r²SCAN run on tetragonal MnPd5Ag2 (space group I4/mmm) finished: volume-normalized absorption cross section of a small nanosphere in water (400–700 nm) = 17 μm²/μm³, volume-normalized absorption cross section of a small nanosphere in water (700–1350 nm) = 4.7 μm²/μm³
r²SCAN run on tetragonal Zr4RhCu (space group I422) finished: EFG Vzz (Zr) = -7.34 ×10²¹ V/m², ηQ(Zr) = 0.63, magnitude of the Zr quadrupole coupling constant = 31.3 MHz, highest zero-field quadrupole resonance frequency of the Zr nuclei = 8.79 MHz, EFG Vzz (Rh) = -4.81 ×10²¹ V/m², ηQ(Rh) = 0.00
r²SCAN run on monoclinic Ba2Ca3Sn4 (space group P2_1/c) finished: dNN(Sn–Sn) = 2.91 Å, nearest-neighbour bond length d(Ca–Sn) = 3.27 Å, nearest-neighbour bond length d(Ba–Sn) = 3.54 Å
r²SCAN shifted to the HSE06 gap+SOC run on monoclinic Pb2InTaO6 (lead indium tantalate) (space group C2/m) finished: refractive index for 589 nm light polarised parallel to the b-axis = 2.50, refractive index at 589 nm normal to the ab plane = 2.50, index of refraction for a-polarized light (589 nm) = 2.54